Calculated properties

Q: What does r2SCAN give for an O atom (bonded to 1 Ga and 2 Zn at 1.82 to 1.93 Å) in non-crystalline InGaZnO<sub>4</sub> formed by cooling at 270 kelvin per picosecond (undefected host, quenched structure no. 1) (remark: such values missed their lab check; a learned potential made the glass)?
A: The quadrupole coupling C_Q of ¹⁷O is 4.03 MHz and the field-gradient asymmetry η is 0.79.

Task: estimate the r2SCAN result for an O atom (bonded to 2 In and 1 Ga at 1.88 to 2.12 Å) in a-In–Ga–Zn–O with cation ratio In:Ga:Zn = 2:1:2 (undefected host, quenched structure no. 2) (remark: such values missed their lab check; a learned potential made the glass).
Answer: quadrupole coupling C_Q of ¹⁷O 5.21 MHz and field-gradient asymmetry η 0.52

Q: What does LAK on r2SCAN geometries give for an O atom (bonded to 1 Ga and 2 Zn; 3.71 Å from the defect) at interstitial H (charge +1; as a hydroxyl; nearest metals Ga at 2.4 Å, Zn at 2.5 Å, Zn at 2.6 Å, Zn at 2.8 Å and Ga at 2.9 Å) in amorphous In-Ga-Zn oxide (In:Ga:Zn = 1:1:2) (remark: such values missed their lab check; a learned potential made the glass)?
A: The quadrupole coupling C_Q of ¹⁷O is 3.85 MHz.

Task: estimate the r2SCAN result for an O atom (bonded to 1 Ga and 3 Zn; 2.96 Å from the defect) at an O vacancy holding two H (charge +2; as one H on metal and a hydroxyl; the missing O was bonded to 2 In and 1 Ga; nearest metals Ga at 1.8 Å, In at 2.2 Å, In at 2.4 Å, Ga at 3.4 Å and Zn at 3.5 Å) in amorphous In-Ga-Zn oxide (In:Ga:Zn = 3:1:2) (remark: such values missed their lab check; a learned potential made the glass).
Answer: quadrupole coupling C_Q of ¹⁷O 0.72 MHz and field-gradient asymmetry η 0.43